Calculated properties

compound, system, functional, remark, mean tantalum–ligand distance [Å], shortest bond distance involving tantalum [Å], Ta effective coordination number, max. Ta displacement from ideal site [Å], max. O displacement from ideal site [Å]
"(Na, Ta) co-substituted perovskite BaTiO3 (2 Na on Ba sites and 2 Ta on Ti sites per 8 formula units)", "Cm (No. 8), one SQS, σij = 0", r2SCAN+rVV10, not checked against measurements, 1.986, 1.957, 6, 0.07, 0.05